Computed values

LDA gives the Bi3AsSe3(010) surface (P21/m, #11) (slab thickness = 6.3 Å) (remark: doubtful: the gap is so narrow that the bands may be crossed or inverted) a computed E_gap of 0.12 eV. HSE06 gives polonium dioxide (Fm-3m, #225) a computed width of the largest electronic gap close to E_F of 2.583 eV and a computed E_gap (HOMO-LUMO) of 2.583 eV. PBEsol gives a neutral vacant Cu site in CuCd2GaS4 (Cm, #8) (32-atom cell, chemical potentials of the pure elements) an energy of formation of 1.03 eV. PBEsol+D3 gives InGa3As4 (P3m1) a computed E_gap (HOMO-LUMO) of 0.000 eV. PBEsol predicts that substitutional Hg on the Cd site in B1 cadmium selenide (1 out of 16) (remark: doubtful) has a DOS near E_F (about ±0.4 eV) of 0.290 states/eV per atom. PBEsol predicts that Pd5Ni2 (I4/mmm, #139) has a magnetic moment per atom of 0.38 μ_B/atom. LDA predicts that a neutral native Te interstitial in ordered Cd0.2Zn0.8Te (I-4, #82) (30-atom cell, chemical potentials of the pure elements) (remark: doubtful: it includes the strain energy of another functional's geometry) has an energy of formation of 2.01 eV. HSE06 predicts that the (110) surface of Ti3Fe2Pd (P4/mmm) (8.1 Å film) has an E_vac − E_F of 4.37 eV. PBEsol predicts that YPd2Si (P63/mmc, #194) has a DOS near E_F (about ±0.2 eV) of 0.455 states/eV per atom. MACE-MPA-0 (machine-learned potential) predicts that HfNbPd (P4/nmm, #129) has a ΔH_f of -0.47 eV per atom. LDA predicts that the AlGeO3(11-20) surface (P-31m, #162) (slab thickness = 4.8 Å) has an electron affinity of 5.38 eV. HSE06 predicts that a neutral F vacancy (site 3 of 4) in KSb4F13 (I-4) (36-atom cell) has a computed width of the largest electronic gap close to E_F of 2.507 eV, a computed E_gap (HOMO-LUMO) of 2.261 eV, a total magnetic moment per cell of 1 μB and a maximum spin magnetic moment on a single atom of 0.143 μB. PBEsol gives YbNi4Au (F-43m) a lattice constant a of 6.840 Å. In the lab, it shows a = 6.969 Å (MgSnCu4 type, X-ray powder diffraction). PBEsol gives the Sc6PtSe2(10-10) surface (P-62m, #189) (slab thickness = 6.5 Å) a computed E_gap of 0.00 eV. r2SCAN gives substitutional C on the N site in LaN2 (I4/mmm, #139) (6.25% C doping) a DOS near E_F (about ±0.4 eV) of 0.537 states/eV per atom. HSE06 gives substitutional B on the Hg site in tiemannite (mercury selenide) (12.5% B doping) a computed E_gap (HOMO-LUMO) of 0.000 eV. PET-OMat-S (machine-learned potential) predicts that CdBiSb (P3m1, #156) has a minimum optical phonon frequency ω_min at the Γ point (imaginary modes negative) of 61.12 cm^-1. PBEsol predicts that a neutral vacant Sn site in HfSnS2 (R-3m, #166) (calculated in a cell of 36 atoms) has an average outward displacement of the defect's nearest neighbors of -0.002 Å and a maximum atomic displacement in the host lattice of 0.146 Å. PBEsol predicts that Fe substituting for Al in ScAlO3 perovskite (Pnma) (1 in 8) has a substitution energy of 5.23 eV. r2SCAN gives the HfMn2(10-10) surface (P63/mmc, #194) (slab thickness = 8.4 Å) (remark: doubtful) a surface energy σ of 1.96 J/m^2. r²SCAN+D3(BJ) predicts that substitutional F on the O site (3-fold site) in orthorhombic copper germanate (Pmma, #51) (1 out of 18) (remark: not the ground state) has a total magnetic moment per cell of 5 μB and a maximum spin magnetic moment on a single atom of 0.702 μB. r2SCAN predicts that substitutional N on the O site (site 2 of 3) in ordered Hg0.25Zn0.75O (Pmn21, #31) (1 out of 16) has a substitution energy of 4.38 eV. DD-RSH-CAM predicts that substitutional Ga on the Zn site in ilmenite-type zinc metatitanate (R-3, #148) (1 out of 8) has a total magnetic moment per cell of 1 μB and a maximum spin magnetic moment on a single atom of 0.125 μB. r2SCAN gives a neutral vacant Cu site in Ca2Pt3Cu (R-3m, #166) (calculated in a cell of 24 atoms) an average outward displacement of the defect's nearest neighbors of 0.024 Å and a maximum atomic displacement in the host lattice of 0.054 Å. r²SCAN+SOC gives Cd substituting for Mg in MgNi4P2 (P42/mnm) (1 in 4) a substitution energy of 1.69 eV. r2SCAN predicts that substitutional H on the O site in η-Ti4Cu2O (1 out of 4) has a lattice constant a of 11.41 Å, a mean distance between the dopant and its 6 nearest neighbours of 2.162 Å and a lattice volume change on a per-atom basis of 0.500 %. r2SCAN gives YCuC (P42/mmc, #131) a DOS near E_F (about ±0.4 eV) of 0.304 states/eV per atom. EAM (force field) predicts that the CoAgCu(001) surface (C2/m, #12) (slab thickness = 13.5 Å) has a surface energy σ of 1.12 J/m^2. r²SCAN+D3(BJ) predicts that a neutral Ga-on-In antisite (next to 2 As and 2 P) in ordered In0.6Ga0.4P0.2As0.8 (Cm, #8) (30-atom cell, chemical potentials of the pure elements) has an energy of formation of -0.07 eV. HSE06 predicts that substitutional Ca on the Ba site in Ruddlesden-Popper Ba2ZrO4 (1 out of 10) (remark: doubtful: it includes the strain energy of another functional's geometry) has a substitution energy of 0.47 eV. r2SCAN gives substitutional Al on the Ge site (next to 2 Ge and 6 Sc) in scandium digermanide (Cmcm, #63) (1 out of 36) a lattice constant a of 3.873 Å, a lattice parameter b of 15.04 Å, a cell length c of 3.795 Å, a mean distance between the dopant and its 8 nearest neighbours of 2.831 Å and a lattice volume change on a per-atom basis of 0.185 %. PET-MAD-S 1.6 (machine-learned potential) predicts that a neutral Ta-on-Mo antisite in Ta3Mo (P-1, #2) (32-site supercell, μ_Ta at the Ta-rich limit) has an energy of formation of -0.13 eV.